First-principles data

r²SCAN run on GaPdLa (P-6m2), Pd_i^0 center, supercell size: 36 atoms, reference: pure elements (remark: doubtful) finished: formation energy = 0.19 eV